First-principles data

* NbWS4, neutral missing Nb atom in a sheet, 36-atom host supercell, chemical potentials taken from the elemental phases: DFT-LDA E_f 7.3 eV
* anti-NiAs-type niobium nitride: r2SCAN+rVV10 DOS within ~0.4 eV of EF 0.180 states/eV per atom
* GaTe (gallium telluride), 2D sheet: HSE06+D3(BJ) theoretical VBM–CBM gap 2.1 eV
* hexagonal germanium dioxide(0001) surface, 9.5 Å thin film: GGA-PBEsol ionisation energy 8.3 eV